Calculated properties

- unsupported 6-cation-layer HfO2 (-111) slab cleaved from the monoclinic P21/c phase, adsorbate-free, 2 La substituted for Hf and 1 O removed per 44 Å² cell, La one cation layer below the outermost: one-shot HSE06 on r2SCAN+rVV10 orbitals and geometries (remark: the same calculation in r2SCAN+rVV10 missed its lab check) dopant segregation energy (mid-film reference, negative when segregation is favored) -0.250 eV per La